When the reaction chain-C6* → CCCC* + C2* on Al-terminated θ-CuAl2(001) (chain-C6: a chain of bare carbon atoms) is calculated with optB88-vdW//rev-vdW-DF2 (remark: the same calculation in rev-vdW-DF2 missed its lab check; the surface itself rearranges), the activation energy from the adsorbed reactant is 1.46 eV.

We ran RPBE//rev-vdW-DF2 on RhH(PF3)4* → RhH(PF3)3* + PF3* on Rh(111) precovered with 5.1 P atoms/nm² (periodic surface cell of 1.57 square nanometres) (remark: the reactant is unbound in this method, so this means little) and found that its activation energy from the adsorbed reactant is 1.18 eV.